{"compound": "a-HfO2 (6.7 OH/nm²)", "system": "HfCl4 adsorbed on a full inhibitor layer of 1,3-dimethylimidazol-2-ylidene (bound by IMe + H* → C5H9N2*; 0.8 per nm²), supercell area 1.19 nm², p_gas = 10 Pa", "method": "transition-state theory on HSE06-D3(BJ)//r2SCAN+rVV10", "remark": "not checked against measurements; one patch of a glass that a learned potential made; with estimated vibrations", "log10 of the equilibrium fractional coverage by the intact molecule, ignoring reactions (250 °C)": 0.0}